DFT results

At the r²SCAN level, the (101̄1) rhombohedral Pb₃As₄O₉ surface in R3m (remark: may be polar) shows a surface formation energy of 0.38 J/m2.